Calculated properties

With r2SCAN+rVV10 with HSE06 band edges, we obtain for palladium replacing molybdenum in 3R-moly disulfide (remark: a charge may not be stable; a lower state may be missing) a lowest stable charge state of -2 e.
With HSE, we obtain for platinum replacing gallium in ordered Ga0.875Al0.125As (space group F-43m, cubic) (an ordered alloy, on the 4a site with 4 As neighbours at a mean 2.46 Å) (remark: a charge may not be stable) a lowest stable charge state of -2 e.
Calculations on lead replacing cadmium in cadmoselite (cadmium(II) selenide) with r2SCAN+rVV10 with HSE06 band edges (remark: a further charge may be stable) yield a lowest stable charge state of 0.00 e.
With r2SCAN+rVV10 with HSE06 band edges, we obtain for lead replacing hafnium in 1T-hafnium(IV) sulfide a lowest stable charge state of -2 e.
With DD-RSH-CAM, we obtain for lithium replacing gallium in ordered Ga0.25Al0.75P (space group P-43m, cubic) (an ordered alloy) a lowest stable charge state of -2 e.
With HSE, we obtain for strontium replacing aluminum in Al3YN4 (space group Cm, monoclinic) (an ordered alloy, on the 2a site with 4 N neighbours at a mean 1.96 Å) (remark: a lower state may be missing; a further charge may be stable; not checked against measurements) a lowest stable charge state of -1 e.
With HSE, we obtain for ruthenium replacing indium in ordered In0.25Al0.75P (space group P-43m, cubic) (an ordered alloy) (remark: a charge may not be stable) a lowest stable charge state of -2 e.
With HSE, we obtain for rhodium replacing strontium in tausonite (strontium titanium trioxide) (remark: a further charge may be stable) a lowest stable charge state of -1 e.
With HSE, we obtain for a silicon interstitial in ordered GeSe0.75S0.25 (space group P-1, triclinic) (an ordered alloy) (remark: a lower state may be missing; a further charge may be stable; this method missed its lab check) a lowest stable charge state of -2 e.
Calculations on Ni on Bi's site in BiSbTe3 (space group P2/m) (an ordered alloy) with HSE (remark: a charge may not be stable; a further charge may be stable; this method missed its lab check) yield a lowest stable charge state of -2 e.